r2SCAN+rVV10 predicts that the reaction Hf(NEtMe)4 → Hf(NEtMe)3* + NEtMe* (with further changes of bonds; Hf(NEtMe)4 = tetrakis(ethylmethylamido)hafnium) on monoclinic HfO$_2$($\bar{1}$11) hydroxylated to 2.3 OH/nm² at terminal sites and 2.3 OH/nm² at bridging sites (surface cell area 1.31 nm²) (remark: crowded by its periodic images) has a Hf–O separation at the saddle point for the bond that forms of 2.15 Å, a N–Hf separation at the saddle point for the bond that forms of 2.25 Å, a Hf–N separation at the saddle point for the bond that breaks of 3.18 Å and a TS imaginary frequency (lower bound) of 38 cm-1. transition-state theory on r2SCAN+rVV10 predicts that the reaction [C4H9S]* + HfCl4 → Cl* + [C4H9S]HfCl3 at a full inhibitor layer of butanethiol (bound by BuSH → C4H9S* + ½ H2; 5.7 per nm²) on bare Ir(111) (1.59 nm² cell, gas at 10 Pa) (remark: not checked against measurements; from a constrained structure, not a true saddle; the top may be a constrained point on the way into the layer; with estimated vibrations) has a log10 of the net rate per site in s⁻¹ at 150 °C, ignoring competing reactions of -29.5, a log10 of the net rate per site in s⁻¹ at 250 °C, ignoring competing reactions of -23.8 and a log10 of the net rate per site in s⁻¹ at 350 °C, ignoring competing reactions of -20.0. transition-state theory on r2SCAN+rVV10 predicts that RuO4 adsorbed on a full inhibitor layer of 2,2,6,6-tetramethyl-3,5-heptanedione (enol) (bound by Hthd → C11H19O2* + ½ H2; 1.7 per nm²) on pristine TiN(100) (surface cell area 1.78 nm²) (remark: not checked against measurements; its electronic state is in doubt; with estimated vibrations) has an activation energy of non-dissociative desorption at 250 °C (Arrhenius) of 6.84 eV, a base-10 logarithm of the Arrhenius A factor for non-dissociative desorption in s⁻¹ at 250 °C of 17.8, a log10 k$_{des}$ (k$_{des}$ in s⁻¹) for desorption of the intact molecule at 150 °C of -63.7, a log10 k$_{des}$ (k$_{des}$ in s⁻¹) for desorption of the intact molecule at 250 °C of -48.1 and a log10 k$_{des}$ (k$_{des}$ in s⁻¹) for desorption of the intact molecule at 350 °C of -37.5. r2SCAN+rVV10 predicts that the reaction C8H20NSi* → CH2* + C7H18NSi* at a full inhibitor layer of butyl(dimethylamino)dimethylsilane (bound by SiMe2(nBu)(NMe2) → SiC8H20N* + ½ H2; 1.3 per nm²) on Cu (111), bare (surface cell area 1.48 nm²) (remark: this method missed its lab check on layers' densities and losses; other bonds change too; the products may lie far above their lowest places) has a reaction energy ΔE, products in the adsorbed state of 1.16 eV. rev-vdW-DF2//r2SCAN+rVV10 gives the reaction [C4H9S]* + Ru(acac)3 → acac* + [C4H9S]Ru(acac)2 (Ru(acac)3 = tris(acetylacetonato)ruthenium) at a full inhibitor layer of butanethiol (bound by BuSH → C4H9S* + ½ H2; 5.7 per nm²) on Ru (0001), bare (surface cell area 1.57 nm²) (remark: not checked against measurements; a surface atom is drawn up, over an unknown barrier; an inhibitor lifts off the surface, over an unknown barrier; includes a rearrangement of the surface; its electronic state is in doubt; the top may be a constrained point on the way into the layer) an E$_{TS}$ relative to the separated reactants of 6.90 eV. rev-vdW-DF2//r2SCAN+rVV10 predicts that the reaction MoCl5 → MoCl4* + Cl* at a full inhibitor layer of butanethiol (bound by BuSH + OH* → C4H9S* + H2O; 5.8 per nm²), less one molecule per cell, on hydroxyl-covered hexagonal La$_2$O$_3$(0001) (OH coverage 10.0 nm⁻²) (surface cell area 1.20 nm²) (remark: not checked against measurements; other bonds change too; the inhibitors move aside, over an unknown barrier; the slab has a lower form; the surface has many forms, and lower ones may exist) has a reaction energy from the separated reactants to the adsorbed products of -0.04 eV. transition-state theory on r2SCAN+rVV10 predicts that the reaction O-[C10H23Si]* + HfCp(NMe2)3 → O-Hf(C5H5)(NMe2)2* + [C10H23Si]NMe2 (HfCp(NMe2)3 = (cyclopentadienyl)tris(dimethylamido)hafnium) at a full inhibitor layer of (dimethylamino)dimethyl(octyl)silane (bound by SiMe2(nOct)(NMe2) + H* → SiC10H23* + C2H7N; 2.8 per nm²) on amorphous SiO2 with 4.1 OH per nm² (1.45 nm² cell, gas at 10 Pa) (remark: not checked against measurements; a higher saddle may lie on the way; a spectator ligand has slipped on or left its metal; an unconfirmed saddle; one patch of a glass that a learned potential made; the separated products may be too high; the slab has a lower form; with estimated vibrations) has a log10 of the net rate per site in s⁻¹ at 150 °C, ignoring competing reactions of -36.7, a log10 of the net rate per site in s⁻¹ at 250 °C, ignoring competing reactions of -30.6 and a log10 of the net rate per site in s⁻¹ at 350 °C, ignoring competing reactions of -26.5. transition-state theory on rev-vdW-DF2//r2SCAN+rVV10 gives the reaction [C4H9O3P]H* + Hf(NMe2)4 → [C4H9O3P]Hf(NMe2)3* + HNMe2 (Hf(NMe2)4 = tetrakis(dimethylamido)hafnium) at a full inhibitor layer of butylphosphonic acid (bound by BuPO3H2 → PC4H10O3* + H*; 2.8 per nm²) on native oxide of Co metal (wurtzite CoO(0001) model, 5.7 bridging OH groups per nm²) (cell footprint 1.40 nm², gas pressure set to 10 Pa) (remark: not checked against measurements; a chelated product may be lower; a surface atom is drawn up, over an unknown barrier; an upper limit; this method nearly closes the oxide's gap; with estimated vibrations) a log10 of the net rate per site in s⁻¹ at 150 °C, ignoring competing reactions of 4.1, a log10 of the net rate per site in s⁻¹ at 250 °C, ignoring competing reactions of 4.1 and a log10 of the net rate per site in s⁻¹ at 350 °C, ignoring competing reactions of 4.0. transition-state theory on HSE06-D3(BJ)//r2SCAN+rVV10 predicts that bis(acetylacetonato)dioxomolybdenum adsorbed on a full inhibitor layer of bis(dimethylamino)dimethylsilane (bound by SiMe2(NMe2)2 + H* → SiC4H12N* + C2H7N; 1.8 per nm²) on amorphous Al$_2$O$_3$ with 7.2 OH/nm² (surface cell area 1.11 nm²) (remark: not checked against measurements; crowded by its periodic images; one patch of a glass that a learned potential made; the slab has a lower form; with estimated vibrations) has an activation energy of non-dissociative desorption at 250 °C (Arrhenius) of 0.78 eV, a log10 k$_{des}$ (k$_{des}$ in s⁻¹) for desorption of the intact molecule at 150 °C of 9.3, a log10 k$_{des}$ (k$_{des}$ in s⁻¹) for desorption of the intact molecule at 250 °C of 11.1 and a log10 k$_{des}$ (k$_{des}$ in s⁻¹) for desorption of the intact molecule at 350 °C of 12.3. transition-state theory on rev-vdW-DF2//r2SCAN+rVV10 gives the reaction Ru(EtCp)2 → C14H17Ru* + H* (by C-H scission; Ru(EtCp)2 = bis(ethylcyclopentadienyl)ruthenium) at a full inhibitor layer of (dimethylamino)trimethylsilane (bound by SiMe3(NMe2) → SiC5H14N* + ½ H2; 2.0 per nm²) on bare Rh(111) (0.99 nm² cell, gas at 10 Pa) (remark: not checked against measurements; crowded by its periodic images; its electronic state is in doubt; r2SCAN+rVV10's magnetism here may be an artefact; with estimated vibrations) an Arrhenius activation energy for reaction from the adsorbed state (250 °C) of 0.87 eV and a log10 of the forward rate constant from the adsorbed state (s⁻¹) at 250 °C of 4.6. optB88-vdW//r2SCAN+rVV10 gives the reaction MoH(MeCp)(CO)(NO)* + H2 → MoH2(CO)(NO)* + MeCpH on Si(100)-(2×1), with one H on each dimer atom, carrying the product of Mo(MeCp)(CO)2(NO) → Mo(MeCp)(CO)(NO)* + CO (surface cell area 1.18 nm²) (remark: not checked against measurements; other bonds change too) a reaction energy from the separated reactants to the adsorbed products of 1.27 eV and a ΔE$_{des}$ (gaseous product) of 1.85 eV. optB88-vdW//r2SCAN+rVV10 predicts that the reaction MoCl5 → MoCl4* + Cl* at a full inhibitor layer of aniline (bound by aniline → C6H6N* + ½ H2; 3.9 per nm²), less one molecule per cell, on Mo(110)-(2×1)-O (0.5 ML, threefold hollow sites) (surface cell area 1.82 nm²) (remark: not checked against measurements) has a reaction energy from the separated reactants to the adsorbed products of -1.69 eV. transition-state theory on r2SCAN+rVV10 predicts that WOCl4 adsorbed on a full inhibitor layer of aniline (bound by aniline → C6H6N* + ½ H2; 2.7 per nm²), less one molecule per cell, on W (110), bare (cell footprint 1.48 nm², gas pressure set to 10 Pa) (remark: not checked against measurements; with estimated vibrations) has a log10 of the equilibrium site occupancy (fraction of sites) by the intact molecule at 400 °C, neglecting reactions of 0.0. transition-state theory on HSE06-D3(BJ)//r2SCAN+rVV10 predicts that the reaction MoO2Cl2 → MoO2Cl* + Cl* (opening one of the surface's Si-Ge bonds) on H-covered Si$_{0.5}$Ge$_{0.5}$(100)-(2×1) in which both atoms of every dimer carry one H each (cell footprint 1.22 nm², gas pressure set to 10 Pa) (remark: r2SCAN+rVV10 missed its lab check on sticking probabilities; one random arrangement of the alloy; with estimated vibrations) has a log10 of the forward rate constant from the adsorbed state (s⁻¹) at 250 °C of -3.2. transition-state theory on r2SCAN+rVV10 gives the reaction O-[C3H9Si]* + Ru(EtCp)2 → O-Ru(EtCp)* + [C3H9Si]EtCp (Ru(EtCp)2 = bis(ethylcyclopentadienyl)ruthenium) at a full inhibitor layer of (dimethylamino)trimethylsilane (bound by SiMe3(NMe2) + H* → SiC3H9* + C2H7N; 2.7 per nm²), less one molecule per cell, on native oxide of molybdenum, modeled as amorphous MoO$_3$ with 4.1 OH per nm² (cell footprint 1.46 nm², gas pressure set to 10 Pa) (remark: not checked against measurements; a lower path may exist; a structure isn't fully relaxed; from a constrained structure, not a true saddle; its electronic state is in doubt; one patch of a glass that a learned potential made; the final products' energy is unknown; with estimated vibrations) a log10 of the net rate per site in s⁻¹ at 150 °C, ignoring competing reactions of -56.6, a log10 of the net rate per site in s⁻¹ at 250 °C, ignoring competing reactions of -46.0 and a log10 of the net rate per site in s⁻¹ at 350 °C, ignoring competing reactions of -38.8. RPBE//r2SCAN+rVV10 gives the reaction Ru(tmm)(CO)3 → C7H5O3Ru* + H* (by C-H scission; Ru(tmm)(CO)3 = tricarbonyl(trimethylenemethane)ruthenium) on pristine TiC(100) (surface cell area 1.21 nm²) (remark: r2SCAN+rVV10 missed its lab check on barriers) an E$_{TS}$ relative to the separated reactants of 2.45 eV. transition-state theory on optB88-vdW//r2SCAN+rVV10 gives the reaction O-H* + TiCl4 → O-TiCl3* + HCl at a full inhibitor layer of acetylacetone (enol) (bound by Hacac + OH* → C5H7O2* + H2O; 2.0 per nm²), less one molecule per cell, on amorphous TiO$_2$ with 4.1 OH/nm² (cell footprint 1.46 nm², gas pressure set to 10 Pa) (remark: not checked against measurements; one patch of a glass that a learned potential made; with estimated vibrations) an Arrhenius activation energy for reaction from the adsorbed state (250 °C) of 0.51 eV, a log10 of the forward rate constant from the adsorbed state (s⁻¹) at 250 °C of 8.2, a log10(k$_{rev}$/s⁻¹) at 250 °C of 8.7, an Arrhenius desorption energy E$_{des}$ of the gaseous product, T = 250 °C of 0.31 eV, a log10 of the desorption rate constant of the gaseous product in s⁻¹ at 250 °C of 12.2 and a lg of the reactive collision probability at the surface at 250 °C of -0.2. r2SCAN+rVV10 gives the reaction Ru(dmpd)* + H2 → RuH* + Hdmpd on amorphous Ta2O5 with 4.7 OH per nm², carrying the product of O-H* + Ru(dmpd)2 → O-Ru(dmpd)* + Hdmpd (1.27 nm² cell) (remark: not checked against measurements; one patch of a glass that a learned potential made; the precursor's own reaction is doubtful; the reference surface relaxed to a lower form; the saddle covers only part of the step; the slab has a lower form) an activation energy from the adsorbed state of 0.23 eV and an E$_{TS}$ relative to the separated reactants of -0.21 eV. HSE06-D3(BJ)//r2SCAN+rVV10 predicts that the reaction O-H* + Zr(NMe2)4 → O-Zr(NMe2)3* + HNMe2 (Zr(NMe2)4 = tetrakis(dimethylamido)zirconium) at a full inhibitor layer of butanethiol (bound by BuSH + OH* → C4H9S* + H2O; 3.0 per nm²), less one molecule per cell, on hydroxylated ZrO$_2$($\bar{1}$11) in the monoclinic phase, with 4.5 bridging OH/nm² (surface cell area 1.33 nm²) (remark: not checked against measurements; other bonds change too) has a reaction energy from the separated reactants to the adsorbed products of -1.56 eV and an overall reaction energy, separated reactants to separated products of -1.02 eV. transition-state theory on HSE06-D3(BJ)//r2SCAN+rVV10 gives the reaction Ge-H* + MoCl5 → Ge-Cl* + MoHCl4 on Ge(100)-(2×1):H with one H per dimer atom (cell footprint 1.28 nm², gas pressure set to 10 Pa) (remark: r2SCAN+rVV10 missed its lab check on sticking probabilities; a lower path may exist; an electron probably moves on adsorption; its electronic state is in doubt; with estimated vibrations) a log10 of the net rate per site in s⁻¹ at 150 °C, ignoring competing reactions of 4.1, a log10 of the net rate per site in s⁻¹ at 250 °C, ignoring competing reactions of 3.7, a log10 of the net rate per site in s⁻¹ at 350 °C, ignoring competing reactions of 3.1 and a log10 of the net rate per site in s⁻¹ at 450 °C, ignoring competing reactions of 2.6. transition-state theory on optB88-vdW//r2SCAN+rVV10 gives MoO2Cl2 adsorbed on a full inhibitor layer of octylphosphonic acid (bound by OctPO3H2 + NH2* → PC8H18O3* + NH3; 4.3 per nm²) on amorphous Si$_3$N$_4$ surface with 4.3 NH$_2$ nm⁻² and 4.3 NH nm⁻² (cell footprint 1.16 nm², gas pressure set to 10 Pa) (remark: not checked against measurements; one patch of a glass that a learned potential made; the slab has a lower form; with estimated vibrations) a log10 of the equilibrium site occupancy (fraction of sites) by the intact molecule at 400 °C, neglecting reactions of -9.8.